Computed values

compound, case, theory, remark, Co 2p3/2 relative binding energy (substrate line set to zero) [eV]
clean Co(0001), "surface Co atom (bonded to 9 Co, and to W of the adsorbate; 0.2 Å below the adsorbate-free surface's top heavy atom) beside intact adsorbed WF6, coverage 1.19 per nm²", PBEsol ΔSCF on r²SCAN+rVV10 geometries, "its lab check passed, but had no case like this; partly dissociated, with a bond stretched by over 18%; about the mean of a spin-split line", 0.03